According to rev-vdW-DF2//r2SCAN+rVV10, the reaction O-H* + RuCp2 → O-Ru(C5H5)* + CpH (first ligand exchange) on α-cristobalite SiO2(101) with 4.9 single silanols per nm² (1.63 nm² cell) (remark: r2SCAN+rVV10 missed its lab check on barriers) has a forward reaction barrier from the adsorbed state of 1.72 eV, an energy of the transition state above the separated reactants of 1.01 eV, a ΔE‡_rev (adsorbed products) of 0.61 eV and an overall reaction barrier, maximum energy rise from any state to a subsequent state, including product desorption of 2.88 eV.